Simulation summary

| compound | space group | case | method | bulk modulus [GPa] | measured |
|---|---|---|---|---|---|
| Al1 Ge1 Ti3 | Pm-3m, #221 | - | PBEsol | 97 | - |
| Ga2 Hg1 | Fm-3m, #225 | - | PBE | 39 | - |
| Ge3Si | P-4m2 | -1.5% biaxial strain in the (001) plane | PBEsol | 82 | - |
| Li (lithium) | Im-3m, #229 | - | PBE | 14 | bulk modulus 12 GPa (bcc) |